1. silyl-transfer reaction RuCl₂(CO)₃ + Si₂H₆ → Ru(SiH₃)Cl(CO)₃ + SiH₃Cl in the gas phase: transition-state theory with Eckart tunneling on ωB97M-V//ωB97X-D3(BJ) (remark: not checked against measurements; overstated, as the saddle lies below the reactants) base-10 logarithm of the high-pressure-limit probability of reaction per collision at 100 °C -1.8, base-10 logarithm of the high-pressure-limit probability of reaction per collision at 200 °C -2.7, base-10 logarithm of the high-pressure-limit probability of reaction per collision at 300 °C -3.3, base-10 logarithm of the high-pressure-limit probability of reaction per collision at 400 °C -3.8
2. clean TiN (100) facet, reaction [C4H9S]* + MoOCl4 → Cl* + [C4H9S]MoOCl3 at a full inhibitor layer of butanethiol (bound by BuSH → C4H9S* + ½ H2; 5.6 per nm²), 1.78 nm² cell, gas at 10 Pa: transition-state theory on optB88-vdW//r²SCAN+rVV10 (remark: not checked against measurements; from a constrained structure, not a true saddle; the products lie above the transition state; the reference layer relaxed to a lower form; the top may be a constrained point on the way into the layer; with estimated vibrations) log10 of the reaction probability at 400 °C -13.3
3. non-crystalline SiO₂ with 4.1 surface OH groups per square nanometer, reaction O-H* + Ru(EtCp)(NC4H4) → O-Ru(EtCp)* + pyrrole (Ru(EtCp)(NC4H4) = (ethylcyclopentadienyl)(pyrrolyl)ruthenium) at a full inhibitor layer of bis(dimethylamino)dimethylsilane (bound by SiMe2(NMe2)2 + H* → SiC4H12N* + C2H7N; 2.1 per nm²), 1.45 nm² cell, gas at 10 Pa: transition-state theory on r²SCAN+rVV10 (remark: not checked against measurements; no saddle was found; one patch of a glass that a learned potential made; the products lie above the transition state; the slab has a lower form; with estimated vibrations) log10 of the reaction probability at 250 °C -12.9
4. bare W(110), reaction Mo(C6H6)2 → C12H11Mo* + H* (by C-H scission) at a full inhibitor layer of butanethiol (bound by BuSH → C4H9* + S* + ½ H2; 2.7 per nm²), less one molecule per cell,, 1.48 nm² cell, gas at 10 Pa: transition-state theory on rev-vdW-DF2//r²SCAN+rVV10 (remark: not checked against measurements; a higher saddle may lie on the way; a spectator ligand has slipped on or left its metal; a structure isn't fully relaxed; an unconfirmed saddle; the inhibitors move aside, over an unknown barrier; with estimated vibrations) log10 of the reaction probability at 250 °C 0.0
5. hydroxylated m-ZrO₂(-111), bridging OH coverage 4.5 nm⁻², reaction O-H* + Ru(EtCp)2 → O-Ru(EtCp)* + EtCpH (Ru(EtCp)2 = bis(ethylcyclopentadienyl)ruthenium) at a full inhibitor layer of acetylacetone (enol) (bound by Hacac + OH* → C5H7O2* + H2O; 3.0 per nm²), less one molecule per cell,, 1.33 nm² cell, gas at 10 Pa: transition-state theory on r²SCAN+rVV10 (remark: not checked against measurements; no saddle was found; the products lie above the transition state; the reference layer relaxed to a lower form; with estimated vibrations) log10 of the reaction probability at 250 °C -17.7
6. protolytic cleavage of a ligand from TiBr₄ by CH₃CH(CH₃)OH yielding Ti(CH₃CH(CH₃)O)Br₃ and HBr in the gas phase: transition-state theory with Eckart tunneling on ωB97M-V//ωB97X-D3(BJ) (remark: this method missed its lab check on rates) base-10 logarithm of the high-pressure-limit probability of reaction per collision at 100 °C -7.0, base-10 logarithm of the high-pressure-limit probability of reaction per collision at 200 °C -6.7, base-10 logarithm of the high-pressure-limit probability of reaction per collision at 300 °C -6.5, base-10 logarithm of the high-pressure-limit probability of reaction per collision at 400 °C -6.3
7. Ir(acac)(CO)₂ + CH₃OH → IrH(CH₃O)(acac)(CO)₂ (oxidative addition, gas phase), acac: acetylacetonate: transition-state theory with Eckart tunneling on ωB97M-V//ωB97X-D3(BJ) (remark: this method missed its lab check on rates; may be far slower at low pressure) base-10 logarithm of the high-pressure-limit probability of reaction per collision at 100 °C -28.3, base-10 logarithm of the high-pressure-limit probability of reaction per collision at 200 °C -23.5, base-10 logarithm of the high-pressure-limit probability of reaction per collision at 300 °C -20.3, base-10 logarithm of the high-pressure-limit probability of reaction per collision at 400 °C -18.0
8. bare cubic TaN(100), distorted, reaction BuPO3H2 → O2P(OH)Bu* + H* (by O-H scission, with the H going to the surface's N; BuPO3H2 = butylphosphonic acid), 1.54 nm² cell, gas at 10 Pa: transition-state theory on optB88-vdW//r²SCAN+rVV10 (remark: r2SCAN+rVV10 missed its lab check on sticking probabilities; a structure isn't fully relaxed; an upper limit; its electronic state is in doubt; no saddle was found; the ideal slab's distortion is peculiar to this cell) log10 of the reaction probability at 250 °C 0.0
9. Rh(CH₂CHCH₂)₃ + Al(CH₃)₃ → Rh(CH₂CHCH₂)₂(CH₃) + Al(CH₂CHCH₂)(CH₃)₂ (gas-phase ligand exchange): transition-state theory with Eckart tunneling on ωB97M-V//ωB97X-D3(BJ) (remark: not checked against measurements; part of the path wasn't followed, so the barrier may be higher; a lower saddle may exist) base-10 logarithm of the high-pressure-limit probability of reaction per collision at 100 °C -15.4, base-10 logarithm of the high-pressure-limit probability of reaction per collision at 200 °C -13.6, base-10 logarithm of the high-pressure-limit probability of reaction per collision at 300 °C -12.5, base-10 logarithm of the high-pressure-limit probability of reaction per collision at 400 °C -11.7
10. silyl-transfer reaction TaF₅ + SiH₄ → Ta(SiH₃)F₄ + HF in the gas phase: transition-state theory with Eckart tunneling on ωB97M-V//ωB97X-D3(BJ) (remark: not checked against measurements) base-10 logarithm of the high-pressure-limit probability of reaction per collision at 100 °C -29.6, base-10 logarithm of the high-pressure-limit probability of reaction per collision at 200 °C -24.0, base-10 logarithm of the high-pressure-limit probability of reaction per collision at 300 °C -20.2, base-10 logarithm of the high-pressure-limit probability of reaction per collision at 400 °C -17.6
11. gas-phase protolysis NiCp2 + N2H4 → Ni(NH2NH)Cp + CpH: transition-state theory with Eckart tunneling on ωB97M-V//ωB97X-D3(BJ) (remark: this method missed its lab check on rates; needs a change of spin, so may be far slower) decadic logarithm of the limiting high-pressure reaction probability per collision for the S = 1 pathway at 100 °C -23.0, decadic logarithm of the limiting high-pressure reaction probability per collision for the S = 1 pathway at 200 °C -19.0, decadic logarithm of the limiting high-pressure reaction probability per collision for the S = 1 pathway at 300 °C -16.4, decadic logarithm of the limiting high-pressure reaction probability per collision for the S = 1 pathway at 400 °C -14.6
12. gas-phase silylation MoHCp(CO)3 + SiH4 → Mo(SiH3)Cp(CO)3 + H2: transition-state theory with Eckart tunneling on ωB97M-V//ωB97X-D3(BJ) (remark: not checked against measurements; part of the path wasn't followed, so the barrier may be higher) base-10 logarithm of the high-pressure-limit probability of reaction per collision at 100 °C -30.6, base-10 logarithm of the high-pressure-limit probability of reaction per collision at 200 °C -24.8, base-10 logarithm of the high-pressure-limit probability of reaction per collision at 300 °C -21.1, base-10 logarithm of the high-pressure-limit probability of reaction per collision at 400 °C -18.4